First-principles data

According to CCSD(T)//ωB97X-D3(BJ), the gas-phase ion-pair formation e⁻ + InMeI2 → InMeI⁺ + I⁻ + e⁻ (remark: not checked against measurements) has a 0 K thermochemical threshold energy of 6.53 eV.
At the ωB97X-D3(BJ) level, gaseous ZrCl(NH2)⁺ (doublet, cation of: amidochlorozirconium) shows a Zr Hirshfeld charge of 1.07 e, a Cl Hirshfeld charge of -0.07 e, an amido ligand charge (Hirshfeld) of 0.00 e, a Hirshfeld spin on Zr of 0.98, a Hirshfeld spin on Cl of 0.02 and an amido ligand spin population (Hirshfeld) of 0.00.
At the PBE0-D3(BJ)/SMD//B3LYP-D4 with no outer waters and a literature proton hydration energy level, the loss of H⁺ from the neutral complex [GaF₃(H₂O)₃] to give [GaF₃(OH)(H₂O)₂]⁻ in water (remark: the same calculation in ωB97M-V/SMD missed its lab check; the method's mean absolute error on like measurements is 4.1 log units) shows a dissociation constant (pKa, 25 °C) of 8.7.
According to transition-state theory on HSE06-D3(BJ)//r²SCAN+rVV10, the reaction N-H* + Ru(acac)3 → N-Ru(acac)2* + Hacac (Ru(acac)3 = tris(acetylacetonato)ruthenium) on amorphous Si₃N₄ with 4.3×10¹⁴ cm⁻² NH₂ and 4.3×10¹⁴ cm⁻² NH (2.33 nm² cell, gas at 10 Pa) (remark: r2SCAN+rVV10 missed its lab check on sticking probabilities; its edge-sharing tetrahedra may be unusually reactive; one patch of a glass that a learned potential made; the slab has a lower form) has a log10 of the net rate per site in s⁻¹ at 150 °C, ignoring competing reactions of -8.8, a log10 of the net rate per site in s⁻¹ at 250 °C, ignoring competing reactions of -7.8, a log10 of the net rate per site in s⁻¹ at 350 °C, ignoring competing reactions of -7.2 and a log10 of the net rate per site in s⁻¹ at 450 °C, ignoring competing reactions of -6.7.
According to r²SCAN+rVV10, scandium-doped wurtzite AlN (50% of cation sites) with dopants filling consecutive basal planes in turn (stress-free, Al24Sc24N48 cell) has a mean Z*_⊥(Sc), perpendicular to c of 3.21 e, a mean c-axis Born effective charge of Sc of 2.89 e, a mean Z*_⊥(Al), perpendicular to c of 2.58 e, a mean c-axis Born effective charge of Al of 2.97 e, a mean Z*_⊥(N), perpendicular to c of -2.90 e and a mean c-axis Born effective charge of N of -2.93 e.
According to r²SCAN+rVV10, a 4-atom palladium nucleus on the clean TiN(100) surface (lowest form found, unreacted with the surface) (remark: this method missed its lab check; the program warned about an electronic state) has a −E_form per atom of the adsorbed cluster, relative to isolated adatoms (positive = stable) of 0.65 eV and an E_(N−1) + E_1 − E_N (adsorbed clusters and isolated adatom) of 1.15 eV.
At the r²SCAN ΔSCF on r²SCAN+rVV10 geometries level, an N atom (in C6H19HfN4; bonded to H, N and Hf; accepting an H bond from O) of the adsorbed product of the step O-Hf(NEtMe)3* + N2H4 → O-Hf(NEtMe)2(NHNH2)* + HNEtMe (earlier: Hf(NEtMe)4 binds at O-H and loses NEtMe as HNEtMe) on hydroxylated α-cristobalite SiO₂(101) (single silanols, 4.9 OH/nm²) (coverage 0.61 per nm²) (remark: its lab check passed, but had no case like this; the product may have lower forms) shows a binding energy E_b of the nitrogen 1s level with respect to the vacuum level of the surface without adsorbates (calibrated to one measured line) of 404.52 eV.
According to r²SCAN+rVV10, a free-standing (100) film of 8 cation layers cut from tetragonal (P42/nmc) ZrO2 (indexed on a 3.6 × 3.6 × 5.2 Å cell, with 3 × (O replaced by 2 F) on each face per 37 Å² cell) (remark: not checked against measurements; it may have no barrier to the lower form; only metastable) has a distance between cation planes 1 and 2, counting from the side with the higher vacuum potential of 1.987 Å, a distance between cation planes 2 and 3, counting from the side with the higher vacuum potential of 1.750 Å, a distance between cation planes 3 and 4, counting from the side with the higher vacuum potential of 1.843 Å, a distance between cation planes 4 and 5, counting from the side with the higher vacuum potential of 1.786 Å, a distance between cation planes 5 and 6, counting from the side with the higher vacuum potential of 1.777 Å and a distance between cation planes 6 and 7, counting from the side with the higher vacuum potential of 1.958 Å.
At the r²SCAN-D4//ωB97X-D3(BJ) level, dissociative electron attachment to gas-phase NO₃ yielding NO₂⁻ + O (parent molecule: the neutral radical of the nitrato ligand) (remark: not checked against measurements) shows a 0 K thermochemical threshold energy of 0.55 eV.
At the r²SCAN-D4//ωB97X-D3(BJ) level, the gas-phase dissociation Htfac → CF3C(OH)CHCO + CH3 (parent molecule: trifluoroacetylacetone (enol)) (remark: not checked against measurements) shows a BDE(0 K) of 3.61 eV.
At the scalar-relativistic r²SCAN level, a free pair of neutral phosphorus and cesium atoms (lowest electronic state found, relative to the separate atoms) (remark: not checked against measurements) shows an interatomic potential at 2 Å of 2.347 eV, an interatomic potential at 2.2 Å of 0.736 eV, an interatomic potential at 2.4 Å of -0.085 eV and an interatomic potential at 2.6 Å of -0.865 eV.
At the r²SCAN+rVV10//rev-vdW-DF2 level, the reaction Mo(NH3)F2* → Mo(NH2)F2* + H* on Mo/N-terminated β-Mo2N(001) (remark: this method puts whole depositions too far uphill) shows a reaction energy with each species adsorbed separately of -0.57 eV.
At the r2SCAN meta-GGA level, the point defect H_O in B1 MgO (charge +1) shows an isotropic on-site force constant of H of 3.6 eV/Å².
At the scalar-relativistic CCSD(T) level, a free pair of neutral oxygen and arsenic atoms (lowest electronic state found, relative to the separate atoms) (remark: not checked against measurements) shows an interatomic potential at 0.15 Å of 8897.8 eV, an interatomic potential at 0.2 Å of 5085.5 eV, an interatomic potential at 0.25 Å of 3240.0 eV, an interatomic potential at 0.3 Å of 2183.4 eV, an interatomic potential at 0.35 Å of 1479.2 eV and an interatomic potential at 0.4 Å of 1027.5 eV.
At the scalar-relativistic r²SCAN level, an isolated pair of neutral As and Ta atoms (lowest electronic state found) shows an energy gap between the two lowest electronic configurations found at 0.9 Å of 0.30 eV, an energy gap between the two lowest electronic configurations found at 1 Å of 0.60 eV, an energy gap between the two lowest electronic configurations found at 1.1 Å of 0.36 eV, an energy gap between the two lowest electronic configurations found at 1.2 Å of 0.48 eV, an energy gap between the two lowest electronic configurations found at 1.3 Å of 0.07 eV and an energy gap between the two lowest electronic configurations found at 1.4 Å of 0.30 eV.
According to r²SCAN+rVV10, ZrCp(NMe2)3 adsorbed on fluorinated α-Al2O3(0001), with 15.3 bridging F per nm² (coverage 0.73 per nm², intact) has a smallest interatomic distance between non-bonded adsorbate H and surface F atoms of 2.44 Å, a largest Δd(Zr-C) on adsorption of -0.049 Å, a largest Δd(Zr-N) on adsorption of 0.012 Å and a largest Δd(C-N) on adsorption of 0.011 Å.